| Crystal | Symmetry | System | Theory | Remark | Result |
|---|---|---|---|---|---|
| Ta at the Σ13 (431)[1̄11] symmetric tilt grain boundary in bcc Mo | - | substituting for Mo 3.5 Å from the boundary plane, one solute atom per 1.01 nm² | DFT (r2SCAN) | this method missed its lab check | segregation energy relative to a substitutional site in bulk Mo (negative = favorable segregation) 0.07 eV |
| low-cristobalite SiO₂(101) (single-silanol coverage: 4.9 nm⁻²) | - | band of the Si-O stretch of O bonded to two Si (mixed with the O-Si stretch of SiH3 bonded to O; one mode per cell) at the reacting site after the step O-H* + SiH3(NiPr2) → O-SiH3* + HNiPr2, 1.6 nm² cell | r2SCAN+rVV10 | such values missed their lab check in r2SCAN+rVV10; the product may have lower forms | harm. freq. 1153 cm^-1; harmonic frequency ω of the deuterated analog (D for H) 1146 cm^-1 |
| Ge(100)-(2×1):H with one H per dimer atom | - | etch step (*Ge)2(*GeH)GeH + H2O(g) + H2O(g) → (*Ge)2(*GeH)Ge(OH) + H2(g) + H2O(g) (H2O replacing H, with a second H2O as the proton's relay), 1.28 nm² cell | r2SCAN+rVV10 | - | Ge-O distance at the transition state (a bond that the reaction forms) 1.94 Å; O-H distance at the transition state (a bond that the reaction forms) 1.12 Å; H-H distance at the transition state (a bond that the reaction forms) 1.11 Å; O-H distance at the transition state (a bond that the reaction breaks, shorter of two) 1.15 Å; O-H distance at the transition state (a bond that the reaction breaks, longer of two) 1.31 Å; scissile Ge–H bond length in the transition structure 1.82 angstrom |
| amorphous InGaZnO4 (cooled at 270 K/ps) | - | Ga atom (neighbours O at 1.81, 1.82, 1.84 and 1.93 Å; nearest metal Ga at 2.90 Å; 2.45 Å from the defect) at interstitial H (charge +1; as a hydroxyl; nearest metals Ga at 2.5 Å, Zn at 2.5 Å, Ga at 2.7 Å, Ga at 3.4 Å and In at 3.4 Å) | HSE06 on r2SCAN geometries | such values missed their lab check; a learned potential made the glass | ⁷¹Ga quadrupole coupling C_Q (eQV_zz/h) 26.3 MHz; asymmetry parameter of the nuclear quadrupole interaction 0.57 |
| Hf₀.₅Zr₀.₅O₂ in the tetragonal P42/nmc structure with Er replacing 6.25% of the cations, charge-balanced by vacancies on 1.56% of the O sites | - | clamped to the polar phase's (001) plane at -2% biaxial strain, in its own lowest orientation, one quasi-random Hf15Zr15Er2O63 cell | DFT (r2SCAN) | not checked against measurements | shortest pseudocubic lattice parameter 4.964 angstrom; middle pseudocubic lattice parameter 5.139 angstrom; longest pseudocubic lattice parameter 5.171 angstrom |
| gas-phase reaction [Mo(OH)4]2 → 2 Mo(OH)4 | - | - | a collision-limit estimate on ωB97M(2)//PBE0-D3(BJ) | not checked against measurements; a ground state's spin is unsure | log₁₀ of the upper-bound high-pressure-limit rate coefficient in s⁻¹ at 200 °C -0.5; log₁₀ of the upper-bound high-pressure-limit rate coefficient in s⁻¹ at 300 °C 3.2; log₁₀ of the upper-bound high-pressure-limit rate coefficient in s⁻¹ at 400 °C 5.7 |
| clean Si(100)-p(2×2) with buckled dimers | - | N atom (in NH2; bonded to 2 H, and to Si of the surface; one of 2 alike) of reacted N2H4 (split into 2 × NH2 (on Si)), coverage 0.85 per nm² | HSE06 ΔSCF on r2SCAN+rVV10 geometries | other products may be lower | N 1s XPS binding energy referred to the vacuum level of the surface before adsorption and calibrated to a single measured peak 403.21 eV |
| fluorinated m-HfO₂(1̄11) (18.3 F/nm²) | - | one impact of a neutral 15 eV Ar atom, incident along the normal, aimed at a point 0.1 Å from the middle of the widest gap between the top atoms, on a line that passes 1.73 Å from F 1.0 Å above the top and 1.85 Å from F 0.3 Å above the top, slab at 0 K | DFT (r2SCAN) | not checked against measurements; one trajectory, not a mean; too near zero to tell its sign | post-impact energy of the relaxed slab and all species leaving it, kinetic energy excluded, with respect to the original slab and the isolated projectile -0.01 eV |
| bare anatase TiO2(101) | - | reaction Ti(Me2amd)* + H(Me2amd)(g) → Ti(Me2amd)2* + H* (on O) (Me2amd = N,N'-dimethylacetamidinate) at a top Ti atom (originally bonded to 5 O), 1.55 nm² cell | r2SCAN+rVV10 | not checked against measurements; a state may be metastable | reaction energy for uptake of the ligand -0.49 eV |
| fcc-Rh(100) + 1 S adatom/cell | - | 116 Å² surface cell | LAK + Boltzmann transport | the same calculation in r2SCAN missed its lab check | complement of the specularity parameter, 1 - p (0 for specular scattering) 0.604; thickness-normalized surface resistivity contribution, Δρ·t per surface, thick film 3.98 μΩ cm nm; effective diffuse-scattering area per defect 18.9 Å²; Δ(ρd) at 1 defect/nm², relative to the clean surface 1.25 μΩ cm nm |
| gas-phase reaction e + SiHFI → SiHI + F⁺ + 2e | - | - | B2GP-PLYP-D3(BJ)//ωB97X-D3(BJ) | not checked against measurements | thermochemical threshold E_th(0 K) 22.44 eV |
| amorphous In-Ga-Zn oxide (In:Ga:Zn = 1:3:2) | - | O atom (bonded to 3 In and 1 Ga; 3.64 Å from the defect) at interstitial H (charge +1; as a hydroxyl; nearest metals Zn at 2.5 Å, In at 2.7 Å, Zn at 2.8 Å, Ga at 3.0 Å and Zn at 3.0 Å) | HSE06 on r2SCAN geometries | such values missed their lab check; a learned potential made the glass; the sign means little, as η is near 1 | ¹⁷O C_Q -2.70 MHz |
| decomposition step of surface-bound cyclic C(CHCH)CHCHCHCHCH to cyclic C(CHC)CHCHCHCHCH plus adsorbed H on Ru(101̄5) | - | - | rev-vdW-DF2 | not checked against measurements | reaction energy for separately adsorbed reactants and products -0.49 eV |
| ordered inverse spinel Zn₂SnO₄ | P4₁22 | Ag at the Sn position | r2SCAN with HSE06 band edges | such peaks were too low in GaN | vertical emission energy for radiative hole capture by the -1 state 1.22 eV |
| planar-constrained layered hexagonal phase of AlN with 8.33% of the cations replaced by Hf and 8.33% of the anions by C | - | stress-free, one quasi-random Al44Hf4C4N44 cell | r2SCAN+rVV10 | not checked against measurements | energy difference from the wurtzite phase, E − E_wurtzite 188.2 meV per formula unit |
| SiF₂(CH₃)₂(a) → SiF₂CH₃(a) + CH₃(a) on the tungsten (110) surface | - | - | harmonic transition-state theory on optB88-vdW//rev-vdW-DF2 | the same calculation in rev-vdW-DF2 missed its lab check on barriers; the saddle is mainly another motion than the bond's breaking | lg(k_fwd/s⁻¹) at 200 °C 3.4; lg(k_fwd/s⁻¹) at 300 °C 4.7; lg(k_fwd/s⁻¹) at 400 °C 5.7; lg(k_rev/s⁻¹) at 300 °C, site-normalised, unit coverages -2.4; log10 of the fraction of gas-phase collisions with the surface that lead to reaction at 300 °C -7.0 |
| ZrO₂ in the tetragonal P42/nmc structure with Lu replacing 18.8% of the cations, charge-balanced by vacancies on 4.69% of the O sites | - | stress-free, one quasi-random Zr26Lu6O61 cell | DFT (r2SCAN) | not checked against measurements; the tetragonal cell is distorted, and is tetragonal only on average; nearer to cubic than to tetragonal | average high-frequency dielectric constant ε_∞ 4.84 |
| the aqueous conversion of [Bi(C2H5O7P2)(OH)(H2O)4]⁻ (distorted pentagonal bipyramidal, singlet, ligand bound by 2 phosphoryl O, protonated at alcohol O and phosphoryl O) to [Bi(C2H4O7P2)(H2O)2]⁻ (square pyramidal, singlet, ligand bound by 1 alcohol O and 2 phosphoryl O, protonated at phosphoryl O) | - | balanced by liquid water; ligand, in any protonation state: 1-hydroxyethane-1,1-diphosphonate | LC-ωPBE-D3(BJ)/SMD//B3LYP-D4 with no outer waters | not checked against measurements | standard-state Gibbs free energy change (25 °C) -27.3 kJ mol⁻¹ |
| neutral Si atom interacting with a neutral Bi atom in vacuum | - | lowest electronic state found, classical scattering by the repulsive part of the potential, Si striking Bi at rest, by laboratory energy | scalar-relativistic r2SCAN | not checked against measurements | elastic stopping cross section at 113 eV 103 eV Å²; elastic stopping cross section at 340 eV 189 eV Å²; elastic stopping cross section at 1134 eV 336 eV Å²; elastic stopping cross section at 3403 eV 502 eV Å² |
| amorphous In-Ga mixed oxide with a molar In-to-Ga ratio of 2:1 | - | In atom (bonded to 4 O; 3.56 Å from the defect) at an O vacancy holding one H (charge -1; as H on metal; the missing O was bonded to 3 In and 1 Ga; nearest metals In at 1.7 Å, Ga at 2.2 Å, In at 2.2 Å, Ga at 2.5 Å and Ga at 3.5 Å) | HSE06 on r2SCAN geometries | such values missed their lab check, which had only other elements; a learned potential made the glass; metals trap two of the electrons, and in HSE06 such forms are almost never as stable as charge +1 | ¹¹⁵In NQCC (C_Q) 98 MHz |
| ligand dissociation Al(CH₂CHCH₂)(N(CH₃)₂)* → Al(CH₂CHCH₂)* + N(CH₃)₂* on the Al/Ni-terminated (110) facet of NiAl | - | - | harmonic transition-state theory on RPBE//rev-vdW-DF2 | the saddle has no imaginary mode on a rigid slab | lg(k_fwd/s⁻¹) at 200 °C 4.8; lg(k_fwd/s⁻¹) at 300 °C 6.4; lg(k_fwd/s⁻¹) at 400 °C 7.5; lg(k_rev/s⁻¹) at 300 °C, site-normalised, unit coverages 11.8 |
| amorphous Al2O3 with 7.2 OH per nm² | - | reaction butanal → butanal* (bound by its C and its O), 1.11 nm² cell | rev-vdW-DF2//r2SCAN+rVV10 | r2SCAN+rVV10 missed its lab check on barriers; includes a surface proton's move; one patch of a glass that a learned potential made; the slab has a lower form | transition-state energy relative to the adsorbed state 0.53 eV |
| neutral Cr atom interacting with a neutral Hg atom in vacuum | - | lowest electronic state found, relative to the separate atoms | scalar-relativistic ωB97M-V | not checked against measurements | V(r = 1.3 Å) 51.56 eV; V(r = 1.4 Å) 35.04 eV; V(r = 1.5 Å) 24.02 eV; V(r = 1.6 Å) 16.38 eV; V(r = 1.8 Å) 7.414 eV; V(r = 2 Å) 3.159 eV |
| silicon dangling bond back-bonded to three silicon atoms near the interface of Si₂N₂O with Si(001) | - | 1.0 Å into the Si from interface 2, total charge 0, reaction: Si-H + H2O → Si-OH + H2 | HSE06 + transition-state theory with a kT/h prefactor | one path at one site in one model; not checked against measurements | lg(k_f/s⁻¹), ZPE-corrected, at 125 °C -0.9; lg(k_f/s⁻¹), ZPE-corrected, at 400 °C 5.0; log10 of the ZPE-corrected reverse rate constant in s⁻¹ at 125 °C -1.7; log10 of the ZPE-corrected reverse rate constant in s⁻¹ at 400 °C 4.5 |